AlMe2(OiPr) adsorbed on α-cristobalite SiO2(101) with 2.4 OSiMe3 and 2.4 OH per nm², coverage 0.61 per nm², intact
functional: HSE06-D3//r2SCAN+rVV10
remark: not checked against measurements; distant slab atoms move, so it may depend on the cell's size; one of several forms of this termination; counts from the monomer, though the vapour can be largely dimers
Ead (negative values indicate attraction to the surface): -1.12 eV